Simulation summary

formula	case	theory	change in outward dipole moment per cell from the initial surface to the transition state [e Å]	net charge on the reacting Cl atom at the transition state from Hirshfeld population analysis [e]	net charge on the reacting H atom at the transition state from Hirshfeld population analysis [e]	out-of-plane dipole change per cell with the reaction products still adsorbed (relative to the surface before reaction, positive outwards) [e Å]
Si(100)-(2×1), with one H on each dimer atom	etch step (*Si)2(*SiH)SiH + HCl(g) → (*Si)2SiHCl + *SiH2 (HCl breaking the Si-Si dimer bond; biaxially strained by +2%), 1.23 nm² cell	r2SCAN+rVV10	-0.45	-0.25	-0.04	-0.12